PBEsol run on α-quartz GeO2 (P3221), +1% biaxial strain in the (0001) plane finished: energy relative to the unstrained cell = 0.276 meV/atom, mean in-plane stress, positive in tension = 0.652 GPa
PBEsol run on tetragonal barium titanate (P4mm), -0.5% biaxial strain parallel to (100) finished: energy relative to the unstrained cell = 0.506 meV/atom, mean in-plane stress, positive in tension = -1.278 GPa
r2SCAN run on ordered GaP0.5As0.5 (P-4m2), +0.5% biaxial strain parallel to (100) finished: energy relative to the unstrained cell = 0.595 meV/atom, mean in-plane stress, positive in tension = 0.883 GPa
PBEsol run on SnSiO4 (I-4), +0.5% biaxial strain in the (110) plane finished: energy relative to the unstrained cell = -0.010 meV/atom, mean in-plane stress, positive in tension = 0.192 GPa
PBEsol run on CaMg2Bi2 (P-3m1), +1% uniaxial strain along [1-100], other dimensions held finished: energy relative to the unstrained cell = 0.625 meV/atom, uniaxial stress, positive in tension = 0.710 GPa
PBE run on wurtzite AlN (P63mc), -0.75% biaxial strain in the (0001) plane finished: energy relative to the unstrained cell = 1.772 meV/atom, mean in-plane stress, positive in tension = -3.476 GPa
PET-OMat-S (machine-learned potential) run on Be5Fe2Al4 (C2/m), +1.2% biaxial strain parallel to (001) finished: energy relative to the unstrained cell = 2.995 meV/atom, mean in-plane stress, positive in tension = 3.514 GPa
CHGNet 0.3.0 (machine-learned potential) run on YSc2N3 (I4/mmm), -1.5% biaxial strain parallel to (110) finished: energy relative to the unstrained cell = 5.187 meV/atom, mean in-plane stress, positive in tension = -4.213 GPa
PET-OMat-S (machine-learned potential) run on TiTaNbCo9 (Amm2), -3% uniaxial strain along [001] finished: energy relative to the unstrained cell = 10.90 meV/atom, uniaxial stress, positive in tension = -10.05 GPa
PBE run on CoNi3Si4 (Pm), +3% uniaxial deformation along [010] (remark: doubtful) finished: energy relative to the unstrained cell = 0.953 meV/atom, uniaxial stress, positive in tension = 1.370 GPa
r2SCAN run on Pb5Ge11 (P3m1), +3% biaxial strain parallel to (0001) (remark: doubtful) finished: energy relative to the unstrained cell = 15.26 meV/atom
PET-MAD-S 1.6 (machine-learned potential) run on CoPd3Si4 (Pm), -1.2% biaxial strain in the (001) plane finished: energy relative to the unstrained cell = 3.149 meV/atom, mean in-plane stress, positive in tension = -3.046 GPa
optB88-vdW run on Ca2H2ClBr (P4mm), -1% biaxial strain parallel to (001) finished: energy relative to the unstrained cell = 0.751 meV/atom, mean in-plane stress, positive in tension = -0.654 GPa
PET-OMat-S (machine-learned potential) run on high quartz (silica), +3% biaxial strain parallel to (11-20) finished: energy relative to the unstrained cell = 16.51 meV/atom, mean in-plane stress, positive in tension = 6.267 GPa
SevenNet-0 (machine-learned potential) run on PtPdAu2 (P2/m), +1% uniaxial deformation along [001] finished: energy relative to the unstrained cell = 0.349 meV/atom, uniaxial stress, positive in tension = 0.672 GPa
PET-OMAD-S (machine-learned potential) run on Ti5MoIr6 (Pm), +0.75% biaxial strain parallel to (010) finished: energy relative to the unstrained cell = 1.747 meV/atom, mean in-plane stress, positive in tension = 2.493 GPa